DFT-HSE06 run on monoclinic Hg2P4SiSn in C2 finished: calculated band gap = 1.24 eV
DFT-HSE06 run on triclinic Y2SnTe4 (yttrium tin telluride) in P-1, C2/m-ordered finished: calculated band gap = 0.89 eV
DFT-HSE06 run on NiAgCuAl in Pmmm, +3% biaxial strain in the (001) plane finished: calculated band gap = 0.00 eV
DFT (LDA) run on Mn2NiGe in P4/mmm finished: calculated band gap = 0.00 eV
HSE06+D3 run on tetragonal O in P4_2/mnm (remark: doubtful: two programs disagree under rVV10) finished: calculated band gap = 4.07 eV
PBE0-1/3 run on hexagonal W2MoTe6 (tungsten molybdenum telluride) in P-6m2 finished: calculated band gap = 2.32 eV
DFT-HSE06 run on monoclinic Ag2Se2SiTe2Zn in C2, uniaxial ε_[100] = +2%, ε_⊥ = 0 finished: calculated band gap = 1.16 eV
evGW0@r2SCAN run on rhombohedral CrF6Sb in R-3, lattice parameters set to MoSbF6 values finished: calculated band gap = 5.98 eV
DFT-HSE06 run on rhombohedral Pb3S4Se4W in R3m, lattice parameters set to WSn3S4Se4 values finished: calculated band gap = 0.00 eV
DFT-HSE06 run on rhombohedral AsBePRb4 in R3m, lattice parameters set to Cs4BeAsP values finished: calculated band gap = 1.12 eV
DFT-HSE06 run on B2 RuGa in Pm-3m, +0.75% biaxial strain in the (001) plane finished: calculated band gap = 0.00 eV
HISS run on orthorhombic Hf3PdO (hafnium palladium oxide) in Cmcm finished: calculated band gap = 0.00 eV
DD-RSH-CAM run on rhombohedral I2SSr2 in R-3m finished: calculated band gap = 5.01 eV
DFT-HSE06 run on Sc4In3N7 in I4/mmm finished: calculated band gap = 1.54 eV
DFT-r2SCAN run on orthorhombic Al3As4Ga2P in Imm2 finished: calculated band gap = 1.67 eV
HSEsol run on hexagonal CGe in P6_3/mmc, ε_[0001] = -3.6%, uniaxial finished: calculated band gap = 0.69 eV
HSE12 run on MoSn3Se8 in P3m1, on the lattice of MoSn3S8 finished: calculated band gap = 0.00 eV
DFT-HSE06 run on InGaAl4Bi2Sb4 in Cm finished: calculated band gap = 0.61 eV
DFT-r2SCAN run on Pb4Ge3Sn in Cmm2, +3% biaxial strain in the (100) plane, other dimensions held finished: calculated band gap = 0.00 eV
WC run on Ge7Se6Te in C2/m, at 6 GPa finished: calculated band gap = 0.00 eV
GW (G0W0@HSE06) run on monoclinic P3SbSe6 in P2_1/m finished: calculated band gap = 0.74 eV
DFT-HSE06 run on tetragonal intermetallic Ti8Ir3Ag in P4/mmm, lattice parameters set to Ti8Co3Ag values finished: calculated band gap = 0.00 eV
DFT-PBEsol run on rhombohedral intermetallic Sc2FeCo3 in R-3m, +1.6% (0001) biaxial strain finished: calculated band gap = 0.00 eV
DFT-r2SCAN run on hexagonal intermetallic PdNi7 in P-6m2 finished: calculated band gap = 0.00 eV